Computed values

Formula, Space group, System, Method, Remark, Result
CrAl₃C₃, P6₃/mmc, compare: mixture, DFT-PBEsol, -, PBEsol equilibrium volume 10.56 Å3/atom; energy of formation ΔE_f (GGA-PBEsol) 0.057 eV atom⁻¹; PBEsol max. site moment 2.22 μB
Ni₁₅O₁₆, I4/mmm, -, r2SCAN+U, -, E_form -1.18 eV atom⁻¹
Ag₄TiSnS₆, P3, -, r2SCAN+rVV10, -, calculated bandgap energy 0.32 eV
LiTmZrSe₄, P4₁22, -, DFT-r2SCAN, 4f moments left out, total magnetic moment per atom 0.00 μ_B/atom
AgCu₂TaTe₂S₂, I4̄m2, -, DFT-r2SCAN, -, shear modulus G 19 GPa; Young's modulus 48 GPa
Ho2ScHfRe6Os2, P3m1, -, DFT-r2SCAN, -, E_form -0.38 eV atom⁻¹
LuPt₅Si, P4/mmm, (112)-oriented surface, DFT-r2SCAN, -, surface energy per unit area 1.84 J/m^2
TlTaF₈, C2/c, -, r2SCAN+rVV10, -, total magnetic moment per atom 0.00 μ_B/atom